Computed values

Crystal, Symmetry, System, Method, Remark, Result
amorphous In-Ga oxide (In:Ga = 3:1), -, "O atom (bonded to 3 In and 1 Ga; 3.42 Å from the defect) at an O vacancy (charge +2; the missing O was bonded to 3 In; nearest metals In at 2.2 Å, In at 2.3 Å, In at 2.4 Å, Ga at 3.6 Å and Ga at 3.8 Å)", LAK on r2SCAN geometries, such values missed their lab check; a learned potential made the glass; includes a lasting rearrangement of the glass, ¹⁷O quadrupolar coupling constant C_Q -2.22 MHz
excess fluorine atom in a-Ti37Al27C36, -, "mean over cells, no tunneling", PBEsol + harmonic transition-state theory on rescaled r2SCAN geometries and vibrations, "not checked against measurements; a site's energy may be too low, if the glass itself settled; a cell of the glass isn't fully settled; the settled glass's own saddles weren't calculated, which makes the barrier unsure; a most stable site has a host atom moved to another place, and a lower one may have been missed; the glass itself settled at a site, which makes this unsure; for H in metallic glasses such barriers are mostly above the measured ones; a learned potential made the glass; may be off by several orders of magnitude", "log10 diffusivity (m²/s, 25 °C) -32.3; log10 diffusivity (m²/s, 100 °C) -27.2; log10 diffusivity (m²/s, 400 °C) -18.1"
cubic Sc2O3, -, point defect Ti_i, G0W0@r2SCAN + r2SCAN relaxation energies, a lower state may be missing; less sure for a partly filled d or f shell; the host's gap may be too narrow; not converged with the cell's size; not checked against measurements, ε(0/-) − E_v 5.54 eV
AbC AcB-stacked antiparallel bilayer MgBr2, -, "sites lettered from the bottom, anions in capitals", r2SCAN+rVV10, -, interlayer distance between facing atomic planes 3.302 Å; interlayer shear frequency ω_S in the rigid-layer model 14.3 cm^-1; ω_LBM (rigid layers) 30.6 cm^-1
HfZrO4, "Pc, No. 7", "point defect N_O, on the O site with 1 Hf + 2 Zr neighbours at a mean 2.11 Å, net spin 0 μB at charge +3 and 1 μB at charge +2, in a metastable form at charge +2", r²SCAN, it has rearranged away from the named sites; this method missed its lab check, ε(3+/2+) − E_v 0.82 eV; E_c − ε(3+/2+) 3.65 eV
amorphous oxide of In and Ga in the atomic ratio 1:2, -, "Ga atom (bonded to 4 O; 2.89 Å from the defect) at interstitial H (charge -1; as H on metal; nearest metals Ga at 1.6 Å, Ga at 2.0 Å, Ga at 2.9 Å, Ga at 3.0 Å and In at 3.1 Å)", HSE06 on r2SCAN geometries, such values missed their lab check; a learned potential made the glass; usually not the lowest form at this charge, ⁷¹Ga C_Q 14.4 MHz
(2×2) reconstruction of clean GaAs(111)A, -, "reaction AsH3(g) → AsH2* + H* (dissociative adsorption; AsH2 goes to the Ga atom and H to the As atom) at two bonded surface atoms (bare Ga and bare As), 1.66 nm² cell", RPBE//r2SCAN+rVV10, not checked against measurements, adsorption energy of the reactant before it reacts (negative values mean binding) 0.04 eV; energy change on going from the separated reactants to the product 0.03 eV
(111)-oriented SrF2 surface, -, "reaction Sr(OCH3)* + F* + CH3OH(g) → Sr(OCH3)2* + HF(g) at a top Sr atom (originally bonded to 7 F), 1.29 nm² cell", r2SCAN+rVV10, not checked against measurements, reaction energy of the ligand's uptake 0.87 eV
Ni at the Σ9 (114)[1-10] symmetric tilt boundary in face-centred cubic Rh, -, "substituting for Rh, 3.26 solute atoms per nm²", r2SCAN + Landauer transport, this method missed its lab check on pure metals' clean boundaries; what a magnetic solute adds depends strongly on the functional; the functionals differ on the solute's moment; may not be converged, ΔRA relative to the clean boundary 0.021 fΩ m²; area-normalized resistance 0.431 fΩ m²; mean electron reflectivity 50.5 %; area-normalized Landauer conductance 1.172 ×10¹⁵ S/m²
"hydroxylated monoclinic HfO2 (-111) with terminal OH, bridging OH and H2O densities of 2.3, 2.3 and 2.3 nm⁻² respectively", -, "reaction O-H* + InMe3 → O-InMe2* + CH4 (first ligand exchange), 1.31 nm² cell", r2SCAN+rVV10, -, "ΔZPE of the transition state relative to the separated reactants -0.07 eV; zero-point vibrational contribution to the energy of reaction, from isolated reactants to isolated products 0.02 eV"
Si(100)-(2×1):H with one H per dimer atom, -, "etch step (*Si)2(*SiH)Si• + C2F6(g) → (*Si)2(*SiH)SiF + CF3(CF2)(g) (the dangling bond taking F from C2F6), 1.18 nm² cell", r2SCAN+rVV10, "its k-points omit Γ, so the gap may be too wide", "E_HOMO (slab, before reaction, vs. vacuum) -5.10 eV; vacuum-aligned LUMO level of the starting slab -3.97 eV; vacuum-aligned highest occupied level of the product slab, free of gaseous products -5.44 eV"
Ta4N3, "I4/mmm, No. 139", "point defect Sc_Ta, vacancy-ordered rock-salt structure, the lowest of the inequivalent sites", PBEsol on r2SCAN geometries, not checked against measurements, "Sc impurity formation energy, referenced to bulk Sc and bulk Ta -1.81 eV"
InGaZnO4, "P2/m, No. 10", "V_Ga-Si_Ga, with its cations ordered, net spin 1 μB at charge -1 and 0 μB at charge -2, in a metastable form at charge -1", r²SCAN, "one charge is never the lowest (negative U); such barriers missed their lab check, and real ones can be far lower", "height of the crossing point above the initial-state minimum in the configuration coordinate diagram, electron capture at q = -1 0.11 eV; Marcus barrier for electron capture in charge state -1 0.17 eV; Marcus hole-capture barrier, q = -2 0.04 eV"
solid Hg(C12H28NP2Se2)2 (C12H28NP2Se2 has SMILES CC(C)P(=[Se])(N=P([Se-])(C(C)C)C(C)C)C(C)C), -, "molecular crystal, space group P-1, 2 formula units per primitive cell", r2SCAN+rVV10//rev-vdW-DF2, the same calculation in rev-vdW-DF2 missed its lab check on differences between like compounds, sublimation energy at 0 K without ZPE 220.1 kJ/mol; sublimation enthalpy at 298 K from the static energy with a −2RT correction 215.2 kJ/mol
"(Sr, Ta) co-doped monoclinic Hf0.5Zr0.5O2 (P21/c) with 3.12% Sr and 6.25% Ta on the cation sites", -, "stress-free, one quasi-random Zr15Hf14Ta2SrO64 cell", PBEsol, not checked against measurements, calculated bandgap energy (counting any defect levels) 3.58 eV
rutile SnO2, "P42/mnm, No. 136", "point defect Zn_Sn, charge 0, spin 1, about C2v symmetry, nucleus: Sn with 6 O at 2.03 to 2.08 Å, 3.59 Å from the atom with the most spin, mean of 4 alike", HSE06, "a lower, rearranged state exists; the isotropic part lacks core polarization", A(¹¹⁹Sn) principal value (smallest in magnitude) 7.91 MHz; intermediate-magnitude principal component of the tin-119 hyperfine interaction 9.33 MHz; largest-magnitude principal value of the ¹¹⁹Sn hyperfine tensor 9.67 MHz